rVV10 gives an isolated sheet of ZrS2I2 [P-1] (3 layers) an E_vac − E_CBM of 4.77 eV.

hybrid DFT (HSE06) gives Ta4GaTe4S4 [F-43m] a volume of 24.6 A^3/atom.

DFT (r2SCAN) gives a neutral vacancy on the Cu sublattice (next to 2 Cu and 6 Sn) in AuCu6Sn5 [Pm] (24-atom cell) an electronic density of states near the Fermi level (within about 0.4 eV) of 0.362 states/eV per atom.

TM gives the neutral F interstitial in CrSb3S8 [R-3m] (24-atom cell, from the pure elements) (remark: doubtful: it includes the strain energy of another functional's geometry) a defect formation enthalpy ΔHf of -1.15 eV.

SevenNet-0 (machine-learned potential) predicts that neutral Ag on the Au site (next to 2 Pd and 6 Sn) in Pd3Au4AgSn8 [P-3m1] (48-atom cell, from the pure elements) has a defect formation enthalpy ΔHf of 0.34 eV.

DFT (r2SCAN) gives UIrSn [P-62m] an electronic density of states near the Fermi level (within about 0.4 eV) of 0.829 states/eV per atom, an electron spin polarization in an energy window around EF of 67.56 % and a maximum local spin moment of 2.058 μ_B.

r2SCAN+D3(BJ)+SOC predicts that a (001)-oriented surface of Mg5Pt2 [C2/c] (11.2 Å film) has an electronic density of states near the Fermi level (within about 0.2 eV) of 0.382 states/eV per atom.

TASK gives a neutral Xe interstitial in BaMnZnF6 [P312] (27-atom cell) a total spin magnetic moment of the cell of 15 μ_B and a maximum local spin moment of 4.679 μ_B.

DFT (r2SCAN) gives substitutional Pt on the Mo site in A15 Mo3Ge [Pm-3n] (1 in 24) a unit-cell parameter a of 4.939 Å, an average nearest-neighbor distance at the 14-coordinate dopant site of 2.888 Å and a per-atom volume change ΔV/V0 of 0.290 %.

hybrid DFT (HSE06) predicts that a (10-10)-oriented surface of Sr2PtIn6 [P-3m1] (17.1 Å film) (remark: doubtful: it includes the strain energy of another functional's geometry) has a specific surface energy of 0.52 J m-2.

DFT-PBEsol predicts that the (010) surface of K2HgTe2 [C2/m] (14.1 Å film) has a computed energy gap of 1.66 eV.

DFT-PBEsol predicts that a (10-11)-oriented film of MgZr2 (about 14 Å thick, with Cd for the outermost Mg) has an E_vac − EF of 4.02 eV.

hybrid DFT (HSE06) gives a (11-20)-oriented surface of Cd4S3Te [R3m] (10.6 Å film) a computed energy gap of 1.92 eV.

HISS gives a (100)-oriented surface of Ag2GeS2Te [Imm2] (4.1 Å film) an IP of 6.20 eV.

DFT-PBEsol predicts that Y3Au3Ag3InGa2 [Imm2] has an electronic density of states near the Fermi level (within about 0.4 eV) of 0.363 states/eV per atom and a highest zone-center phonon frequency of the computed cell of 189.3 cm-1.

DFT-PBEsol predicts that HfNbMn2 [P4/mmm] (remark: without LO-TO splitting) has a highest Γ-point phonon frequency of 267 cm-1.

DFT (LDA) predicts that a (001)-oriented surface of NpS2 [P4/nmm] (22.4 Å film) (remark: doubtful: it includes the strain energy of another functional's geometry) has a specific surface energy of 0.78 J m-2.

DFT-PBEsol predicts that CuTa2O6 [Imm2] has a bulk elastic modulus of 169 GPa.

hybrid DFT (HSE06) predicts that a (001)-oriented surface of PdAgF4 [P21/c] (8.4 Å film) has an E_vac − EF of 7.73 eV.

hybrid DFT (HSE06) predicts that a (010)-oriented surface of CaBi2O4 [Fdd2] (8.9 Å film) (remark: doubtful: it includes the strain energy of another functional's geometry) has a specific surface energy of 0.36 J m-2.

PET-MAD-S 1.6 (machine-learned potential) gives Mg2Cd5HgS8 [Fmm2] a bulk elastic modulus of 59 GPa.

LDA+U+SOC predicts that K3DyV2O8 [P-3m1] (remark: not the ground state; doubtful) has a maximum local spin moment of 4.839 μ_B and a largest absolute orbital contribution to an atom's magnetic moment of 3.447 μ_B.

vdW-DF3-opt1 gives the (010) surface of MnP-type IrSi [Pnma] (9.7 Å film) (remark: doubtful: it includes the strain energy of another functional's geometry) a specific surface energy of 2.20 J m-2.

r2SCAN+SOC predicts that TaZn3 [P63/mmc] has an electronic density of states near the Fermi level (within about 0.4 eV) of 0.334 states/eV per atom.